First-principles data

Within DFT (r2SCAN), orthorhombic AgTa2Se4 (Pmm2) is found to have a formation energy from the elements of -0.76 eV/atom. Within r²SCAN+U, a (001)-oriented surface of monoclinic Pt2AuCrO6 (C2/m) (on: cation) is found to have an energy of adsorption of NH3 at a metal or metalloid ion site of -2.30 eV. monoclinic Y8C5 (C2/m) was studied in DFT (r2SCAN), where its volume equals 20.9 Å^3/atom. triclinic Mg11Ga18S36 (P1) was studied in hybrid DFT (HSE06), where its formation energy from the elements equals -1.03 eV/atom.